DFT results

We ran rev-vdW-DF2 on an ordered monolayer of C6H6O (R-OH → RO* + ½ H2, R = phenyl) on pristine Cu(111) (molecular coverage 3.64 nm⁻², 1 per periodic cell) (remark: this kind of calculation missed its lab check) and found that its monolayer thickness d between the uppermost atoms of the uncoated substrate and of the molecules, neglecting H is 4.7 Å.
When an ordered monolayer of the phosphonic acid C6H7O3P (R-PO(OH)2 → RPO3H* + ½ H2, R = phenyl) on bare Mo(110) (4.09 molecules per nm², 2 per cell) is calculated with rev-vdW-DF2 (remark: this kind of calculation missed its lab check), the monolayer thickness d between the uppermost atoms of the uncoated substrate and of the molecules, neglecting H is 7.3 Å.